Compound  Space group  Case  Method  Result  experiment
KAgTe  P63/mmc  -  DFT-r2SCAN  calculated minimum direct energy gap 0.929 eV  -
wurtzite indium monoarsenide  -  -  PET-OMAD-S (machine-learned potential)  single-crystal elastic constant C44 21.40 GPa; ν_VRH 0.299; empirically estimated Vickers hardness 3.670 GPa; polycrystalline P-wave velocity 3.900 km s⁻¹; transverse wave speed c_T in a polycrystalline solid 2.088 km s⁻¹; θ_D^el 227.9 K  InAs (F-43m): Poisson's ratio 0.3, longitudinal speed of sound 4.28 km/s, transverse speed of sound 2.35 km/s; InAs (sphalerite, F-43m): Debye temperature 249 K (0 K); InAs (zinc blende, F-43m): microindentation hardness 330 kgf/mm² (20 g load, PMT-3 microhardness tester)
PbRbSbBr5Cl  P1  -  DFT-PBEsol  average volume per atom 39 Å³ per atom  -
Zr5C2N3  P-6m2  on the lattice of Nb5C2N3  DFT-PBEsol  ρ_ab (phonon-limited, 300 K) 49.30 μΩ-cm; phonon resistivity ρ_ph parallel to c at room temperature 26.28 μΩ-cm; total EPC strength λ 0.637; electron mean free path at room temperature 3.584 nm  -
In2Al3As5  R3m  -  PET-OMat-S (machine-learned potential)  average volume per atom 26 Å³ per atom  -
Sr3GeO  Imma  -  HISS  hole effective mass m_h* harmonically averaged over directions 0.135 m_0; maximum zone-centre phonon frequency ω_max of the modelled cell 359.2 cm^-1  -
Ni5Ti  Cmmm  -  HSE03  average volume per atom 11 Å³ per atom  -
GaAuMg  F-43m  -  DFT-PBEsol  lowest Γ-point phonon frequency excluding acoustic modes (imaginary reported as negative) 137.9 cm^-1  -